Simulation summary

We ran MEAM (force field) on Cr2Mn [Cmcm] (-0.8% biaxial strain in the (010) plane) and found that its wavenumber of the lowest-lying optical phonon at the Brillouin zone centre (negative if imaginary) is 98.94 1/cm. We ran GGA-PBEsol on rhombohedral In4As3Sb [R3m] ((0001) plane strained biaxially by -1.5%, remaining dimensions unchanged) and found that its wavenumber of the lowest-lying optical phonon at the Brillouin zone centre (negative if imaginary) is 27.63 1/cm. When In5As4Sb [R3m] (+1.5% uniaxial strain along [11-20], other dimensions held) is calculated with GGA-PBEsol, the wavenumber of the lowest-lying optical phonon at the Brillouin zone centre (negative if imaginary) is 27.18 1/cm. When monoclinic copper aluminium diselenide [Pm] (external pressure of 0.5 GPa) is calculated with r2SCAN+D3(BJ), the wavenumber of the lowest-lying optical phonon at the Brillouin zone centre (negative if imaginary) is 53.76 1/cm. When SrGeN2O8 [C2/m] is calculated with HSE06, the wavenumber of the lowest-lying optical phonon at the Brillouin zone centre (negative if imaginary) is -29.55 1/cm. When trigonal SrCa2As2 [P-3m1] ((0001) plane strained biaxially by +2.4%, remaining dimensions unchanged) is calculated with GGA-PBEsol, the wavenumber of the lowest-lying optical phonon at the Brillouin zone centre (negative if imaginary) is 90.40 1/cm, the average ε∞ is 7.557, the mean long-wavelength refractive index is 2.749 and the birefringence (ne − no) is 0.121. When chalcopyrite-type CuPN2 is calculated with GGA-PBEsol, the wavenumber of the lowest-lying optical phonon at the Brillouin zone centre (negative if imaginary) is 118.8 1/cm and the phonon thermal conductivity along the c-axis at 300 K is 18.90 W/m·K. When orthorhombic Sc2InN3 [Immm] (external pressure of 10 GPa) is calculated with r²SCAN, the wavenumber of the lowest-lying optical phonon at the Brillouin zone centre (negative if imaginary) is 154.9 1/cm, the mean phonon thermal conductivity κph at a temperature of 300 K is 22.81 W/m·K and the mean κ_lat of the monoisotopic crystal at T = 300 K is 22.84 W/m·K. We ran HISS on tetragonal MgCoGe [P4/nmm] (under biaxial strain of +1.5% in the (001) plane) and found that its wavenumber of the lowest-lying optical phonon at the Brillouin zone centre (negative if imaginary) is 157.5 1/cm. We ran GGA-PBEsol on CuAu-type copper indium disulfide (under biaxial strain of +3% in the (110) plane) and found that its wavenumber of the lowest-lying optical phonon at the Brillouin zone centre (negative if imaginary) is 65.02 1/cm. We ran r²SCAN on Ca3La2 [R-3m] (at 4 GPa) and found that its wavenumber of the lowest-lying optical phonon at the Brillouin zone centre (negative if imaginary) is 22.22 1/cm. We ran rVV10 on trigonal Mo3SSe5 [P3m1] and found that its wavenumber of the lowest-lying optical phonon at the Brillouin zone centre (negative if imaginary) is 18.36 1/cm.